First-principles data

Formula & Method & Θ(O) [ML] \\
\hline
platinum (111) surface with adsorbed O from an O$_2$ exposure of 1000 × 10⁻⁶ Torr·s at 250 K & kinetic Monte Carlo on PET-MAD (a learned potential) & 0.68 \\
rhodium (111) surface with adsorbed O from an O$_2$ exposure of 5 × 10⁻⁶ Torr·s at 300 K & kinetic Monte Carlo on the mean of r²SCAN and BEEF-vdW & 0.33 \\